First-principles data

1. hydroxylated monoclinic ZrO2(001) surface (7.5 bridging OH/nm²), surface Zr atom (bonded to 6 O, and to N of the adsorbate; 1.1 Å below the adsorbate-free surface's top heavy atom) beside the adsorbed product of the step O-H* + Ta(NMe2)5 → O-Ta(NMe2)4* + HNMe2, coverage 0.93 per nm²: HSE06 ΔSCF on r2SCAN+rVV10 geometries (remark: its lab check passed, but had no case like this; the product may have lower forms; less sure for a transition metal in a compound) Zr 3d5/2 relative binding energy (substrate line set to zero) 0.06 eV